- WO3 in the amorphous state, reaction W-O + H2O → W-OH + H-O of one molecule with one W-O bond, at a typical 1.69 Å W–O bond, attacked W bonded to 5 O, leaving O bonded to 1 W: r2SCAN on r2SCAN+rVV10 geometries (remark: the same calculation in r2SCAN+rVV10 missed its lab check on reaction energies; a learned potential made the glass; its cells are open ones, with large voids; the search is unsure in glasses with a metal; the attacked bond doesn't fully break) reaction energy (from the free gas and the empty glass, negative if favourable) -0.08 eV
- β-Si3N4(0001) with 6.0 NH2/nm² and 6.0 NH/nm², band of the C-H stretch of CH2 bonded to C and N (mixed with the C-H stretch of CH3 bonded to N; the lower in wavenumber of 2 such; 4 modes per cell) at the reacting site after the step N-H* + Hf(NEtMe)4 → N-Hf(NEtMe)3* + HNEtMe, lateral cell size 1.5 nm²: r2SCAN+rVV10 (remark: the product may have lower forms) mean length of the stretching bonds 1.108 Å, Cartesian force constant between the bond's two atoms (along the bond) 25.5 eV/Å²
- C_Si with additional H in the near-interface region of SiO2/4H-SiC(11-20), 0.9 Å from interface 1, 4H-SiC side: HISS (remark: one site in one model; its depth differs with its charge; not checked against measurements) binding energy (positive if bound) relative to a free H atom (charge 0 before and after) 2.10 eV
- c-In2O3, point defect Tc_In, In site surrounded by 6 O atoms averaging 2.18 Å away, m_tot(q = +2) = 2 μB, m_tot(q = +1) = 3 μB, q = +2 not in its ground-state configuration: DFT-HSE06 (remark: such barriers missed their lab check, and real ones can be far lower) classical capture barrier from the configuration-coordinate curves (electron capture at charge +2) 0.16 eV, Marcus capture barrier (electron capture at charge +2) 0.19 eV
- SiO2 α-quartz (0001) with 9.7 Q2 silanols per nm², subsequently modified by adding 0.7 HF per nm², recoil ejection of SiF(OH) from the surface, surface-normal impulse toward the vacuum on all of SiF(OH), linked to the slab by 2 Si–O bonds, its Si located 3.17 Å below the uppermost atom, 1.44 nm² cell at 0 K: r2SCAN molecular dynamics (remark: not checked against measurements; may be off, as the trajectory didn't conserve energy well; the threshold for a recoil of one of its atoms alone could be quite different) threshold recoil energy (at which the Si leaves as SiFO(OH)) 18.0 eV
- In-Ga-Zn oxide (amorphous, 4:1:1 metal atomic ratio), Ga atom (bonded to 5 O; 3.26 Å from the defect) at an O vacancy holding one H (charge +1; as H on metal; the missing O was bonded to 3 In and 1 Zn; nearest metals In at 2.2 Å, In at 2.3 Å, Zn at 2.5 Å, In at 2.6 Å and Ga at 3.3 Å): DFT-r2SCAN (remark: such values missed their lab check; a learned potential made the glass; the sign means little, as η is near 1) quadrupole coupling C_Q of ⁷¹Ga -15.9 MHz, field-gradient asymmetry η 0.97
- a 3-atom In cluster on bare Si(100), with buckled dimers (p(2×2)), lowest heaped or upright form: r2SCAN+rVV10 shortest In-In distance within the cluster 2.91 Å, shortest distance to a surface Si atom 2.66 Å, net Bader charge on the cluster 0.71 e, net Hirshfeld spin moment on the cluster 0.0 μB, adhesion energy against the free cluster frozen in this shape (positive if bound) 4.53 eV
- Ge(001)-(2×1) with all other surface sites capped by H, reaction F* + H* → HF(g) (recombinative desorption) at the two atoms of one dimer (Ge-F and Sn-H), 2.56 nm² slab cell: transition-state theory on RPBE//r2SCAN+rVV10 (remark: r2SCAN+rVV10 missed its lab check on barriers) log10 of the rate constant of crossing the barrier in s⁻¹ (300 °C) 0.1, log10 of the rate constant of crossing the barrier in s⁻¹ (400 °C) 2.0, log10 of the rate constant of crossing the barrier in s⁻¹ (500 °C) 3.4
- gaseous P(iPr)3, name: triisopropylphosphine: G0W0@ωB97X-D3(BJ)//ωB97X-D3(BJ) binding energy of occupied level 7 (counted from the highest, with levels of like energy grouped) 14.2 eV, binding energy of occupied level 8 (counted from the highest, with levels of like energy grouped) 14.8 eV, binding energy of occupied level 9 (counted from the highest, with levels of like energy grouped) 15.4 eV, binding energy of occupied level 10 (counted from the highest, with levels of like energy grouped) 15.9 eV, binding energy of occupied level 11 (counted from the highest, with levels of like energy grouped) 17.0 eV, binding energy of occupied level 12 (counted from the highest, with levels of like energy grouped) 19.2 eV
- cubic AlP, point defect Sr_Al, atoms exchanged with reservoirs of the pure elements: DFT-HSE06 (remark: not checked against measurements) formation energy with Fermi level in mid gap 2.11 eV, most stable charge with Fermi level in mid gap -1 e, formation energy with Fermi level at valence band top (charge 0) 2.28 eV, formation energy with Fermi level at valence band top (charge -1) 3.25 eV
- Ca-doped rocksalt ZnO with 41.7% of the cation sites substituted, fully relaxed, single Zn28Ca20O48 SQS: DFT-r2SCAN (remark: the same calculation in r2SCAN+rVV10 missed its lab check) energy relative to the wurtzite phase 2.1 meV per formula unit
- gas-phase dissociative ionization e⁻ + As(NMe2)3 → As(NMe2)2 + NMe2⁺ (rearranged) + 2 e⁻: CCSD(T)//ωB97X-D3(BJ) (remark: not checked against measurements) thermochemical threshold energy at 0 K 8.28 eV
- m-ZrO2, N_O-N_O, charge +3, spin 1/2, on the O site with 3 Zr at a mean 2.09 Å and the O site with 3 Zr at a mean 2.09 Å, about C1 symmetry, nucleus: Zr with 5 O at 2.01 to 2.13 Å and 2 N at 2.30 to 2.36 Å, 2.3 Å from the atom with the most spin: DFT-HSE06 (remark: the isotropic part is numerically unsure by about 3 MHz; the isotropic part lacks core polarization) principal ⁹¹Zr hyperfine value (smallest in size) 1.80 MHz, principal ⁹¹Zr hyperfine value (middle in size) 33.5 MHz, principal ⁹¹Zr hyperfine value (largest in size) 37.3 MHz
- GaP (F-43m), interstitial Cu at the Ga core of the 30° Shockley partial, Burgers vector 1/6⟨112⟩, line along ⟨110⟩, glide plane (111), core structure: glide set, with its core atoms paired along the line, one defect per 15.4 Å of line: HSE06 on r2SCAN geometries (remark: not checked against measurements) most stable charge state (at the core, Fermi level at mid-gap) 1 e, most stable charge state (in the bulk, Fermi level at mid-gap) 1 e, transition level above the bulk valence band (+1/-1, in the bulk) 2.07 eV
- amorphous gallium zinc oxide with an atomic Ga:Zn ratio of 5:1, O atom (bonded to 3 Ga; 3.39 Å from the defect) at an O vacancy holding one H (charge -1; as H on metal; the missing O was bonded to 2 Ga and 1 Zn; nearest metals Ga at 1.6 Å, Ga at 1.6 Å, Zn at 2.3 Å, Ga at 2.9 Å and Ga at 3.1 Å): HSE06 on r2SCAN geometries (remark: such values missed their lab check; a learned potential made the glass; metals trap two of the electrons) quadrupole coupling C_Q of ¹⁷O 4.51 MHz
- perovskite NaTaO3, (111) film at 0% biaxial strain, space group Pnma, pseudocubic axes a ≤ b ≤ c: DFT (LDA) (remark: not checked against measurements; functionals give different space groups) lattice constant a 3.836 Å, lattice constant b 3.836 Å, lattice constant c 3.857 Å, volume per formula unit 56.75 Å³, mean bond angle at the anions that join octahedra 154.7 degrees, largest deviation of a cell angle from 90° 0.3 degrees
- 4H-SiC(0001), with one OH on each top Si atom, band of the O-H stretch of weakly hydrogen-bonded OH bonded to Hf and Si (one mode per cell) at the reacting site after the step O-H* + HfCl4 → O-HfCl3* + HCl, 1.0 nm² cell: r2SCAN+rVV10 (remark: an idealized termination; the product may have lower forms; rough for a hydrogen-bonded group) anharmonic wavenumber (Morse estimate) 3385 cm-1
- initially bare Cu(111), then modified (added H: 6.1 per nm²), recoil ejection of CuH from the surface, kick along the outward normal to the group CuH as a whole with ligands that it shared with its neighbours, which has 9 Cu-Cu, 1 Cu-H and 2 H-Cu bonds to the surface and whose Cu lies 0.94 Å below the highest atom, 0.66 nm² cell at 0 K: r2SCAN molecular dynamics (remark: this method missed its lab check on differences between elements' cohesive energies; it probably has to squeeze past another atom) threshold recoil energy (at which the Cu leaves as Cu) 5.22 eV
- ordered Hf0.5Zr0.5O2 (Pc, monoclinic), point defect C_O, 2Hf+2Zr-coordinated O site (mean 2.19 Å), net spin polarization 1 μB in the +3 charge state and 0 μB in the +2 charge state: DFT-HSE06 (remark: it has rearranged away from the named sites) transition level above valence band (+3/+2) 2.96 eV, transition level below conduction band (+3/+2) 2.66 eV
- amorphous gallium zinc oxide with an atomic Ga:Zn ratio of 1:2, O atom (bonded to 3 Zn at 1.90 to 1.93 Å), defect-free, melt-quenched sample 7: r2SCAN with semicore states (remark: such values missed their lab check; a learned potential made the glass) quadrupole coupling C_Q of ¹⁷O 4.35 MHz
- 2H-AlN, Hf_Al-H_i, charge -1, spin 1/2, about C1 symmetry, nucleus: N with 4 Al at 1.86 to 1.91 Å, 3.62 Å from the atom with the most spin: DFT-HSE06 isotropic ¹⁴N hyperfine coupling a 26.2 MHz, axial ¹⁴N hyperfine coupling b (A∥ = a + 2b) 1.77 MHz, quadrupole coupling eQVzz/h of ¹⁴N -0.22 MHz, field-gradient asymmetry η 0.61, net spin on the atom (in its Voronoi cell) 0.050 electrons, net s spin on the atom (in its PAW sphere) 0.008 electrons
- amorphous InGaZnO4 with 6.9 OH per nm², gain peak (mostly the O-H stretch of hydrogen-bonded OH bonded to In and Zn) in the infrared difference spectrum (after less before, reacting groups only, field normal to the surface, 20 cm-1 line width) of the step O-H* + O-AlMe2* → (O)2AlMe* + CH4 (earlier: AlMe3 monomer binds at O-H and loses Me as CH4), 1.2 nm² cell: r2SCAN+rVV10 (remark: such values missed their lab check in r2SCAN+rVV10; one small patch, and a learned potential made the glass; noisy force constants; the product may have lower forms) harmonic wavenumber 3660 cm-1
- the reaction IrCl3* → IrCl2* + Cl* on Si-terminated IrSi(011) (axes b < a < c) precovered with 12.7 H per nm², 1.57 nm² cell: harmonic transition-state theory on rev-vdW-DF2 (remark: this method missed its lab check on clean surfaces' barriers; it may split as it lands; the barrier may be too high, as the path starts above the reactants' lowest state; no saddle, and the path may rise further; may be too fast, as any rise to the separated fragments isn't counted) log10 of the forward rate constant in s⁻¹ (200 °C) 3.0, log10 of the forward rate constant in s⁻¹ (300 °C) 4.8, log10 of the forward rate constant in s⁻¹ (400 °C) 6.1
- pristine (001) facet of m-HfO2, B atom (bonded to 4 H and B; 1.8 Å above the adsorbate-free surface's top heavy atom) of intact adsorbed B2H6, coverage = 0.95/nm2: PBEsol ΔSCF on r2SCAN+rVV10 geometries (remark: its lab check passed, but had no case like this; the surface is metastable, as it has a lower form; at best metastable, as a reacted form is lower; a bond of the surface opens) core-level B 1s binding energy (from the vacuum level of the adsorbate-free surface, calibrated to one measured line) 196.42 eV
- one-electron reduction of aqueous [VF5(OH)]⁻ to [VF5(OH)]²⁻: PBE0-D3(BJ)/SMD//B3LYP-D4 with no outer waters and a literature proton hydration energy (remark: the same calculation in ωB97M-V/SMD missed its lab check; the method's mean absolute error on like measurements is 0.38 V) standard reduction potential vs SHE 1.33 V
- cubic GaAs, O_As-Si_Ga, charge -1, spin 1/2, about Cs symmetry, nucleus: As with 4 Ga at 2.44 to 2.68 Å, 2.68 Å from the atom with the most spin, mean of 2 alike: DFT-HSE06 (remark: this charge is never the stable one; the isotropic part lacks core polarization; in a test radical the isotropic part was over 25% off the all-electron value) isotropic ⁷⁵As hyperfine coupling a 299 MHz, axial ⁷⁵As hyperfine coupling b (A∥ = a + 2b) 11.2 MHz
- Ir(111)-(2×2)-O (fcc hollow, 1/4 ML), band of the umbrella of CH3 bonded to C (mixed with the C-C stretch of CH bonded to two C and Ru; bend of CH bonded to two C and Ru; one mode per cell) at the reacting site after the step Ru(EtCp)2 → C14H17Ru* + H* (Ru(EtCp)2 dissociates at a C-H bond of an ethyl's CH3), lateral cell size 1.0 nm²: DFT-PBEsol (remark: such values missed their lab check in r2SCAN+rVV10; the product may have lower forms) harmonic wavenumber 1335 cm-1
- hexagonal La2O3 (P-3m1), Al on La's site next to F on O's site, charge +1, at a 6-fold site of O, Cs symmetry, local vibrational mode: the 2nd highest of 4: RPBE at r2SCAN's lattice (remark: its lab check passed, but had no case like this) harmonic wavenumber (70-site cell, one k-point) 655 cm-1
- vapor-phase conversion of Zn(C2H5)2 to Zn((CH3)3CNH)(C2H5) by protonolysis with (CH3)3CNH2 (byproduct C2H6): transition-state theory with Eckart tunneling on ωB97M-V//ωB97X-D3(BJ) (remark: this method missed its lab check on rates) log10 of the rate constant in cm³ molecule⁻¹ s⁻¹ (100 °C, high-pressure limit) -27.4, log10 of the rate constant in cm³ molecule⁻¹ s⁻¹ (200 °C, high-pressure limit) -25.0, log10 of the rate constant in cm³ molecule⁻¹ s⁻¹ (300 °C, high-pressure limit) -23.4, log10 of the rate constant in cm³ molecule⁻¹ s⁻¹ (400 °C, high-pressure limit) -22.2
- decomposition of AlH(N(CH3)2)* into Al(N(CH3)2)* and H* on the Al termination of NiAl(100): rev-vdW-DF2 (remark: this method puts whole depositions too far uphill) reaction energy (each species adsorbed separately) -0.10 eV
- solid Ce(C13H32N3Si2)(hmds)2 (C13H32N3Si2 has SMILES CC(C)N=C([N-]C(C)C)N([Si](C)(C)C)[Si](C)(C)C), molecular crystal, SG P21/c, 4 f.u./primitive cell: PBE0-D4//rev-vdW-DF2 (remark: the same calculation in rev-vdW-DF2 missed its lab check on differences between like compounds) static sublimation energy (no vibrations) 136.8 kJ/mol, sublimation enthalpy at 298 K (estimated as the static energy minus 2RT) 131.9 kJ/mol, D4 dispersion part of the static sublimation energy 176.1 kJ/mol
- Ni2Al3 (P-3m1, trigonal), Cl_i diffusion: RPBE on rescaled r2SCAN geometries (remark: not checked against measurements; the lowest interstitial has a host atom off its site, which may take a high barrier to reach; in the undisturbed crystal it would dissolve less, bind to vacancies much more strongly and perhaps move faster; one hop wasn't confirmed by a DFT saddle, so a barrier may be higher; reaching this path from the most stable site may cost more) migration barrier for diffusion within the (001) plane (without zero-point energy) 0.99 eV, migration barrier for diffusion within the (001) plane (with zero-point energy from r2SCAN) 0.98 eV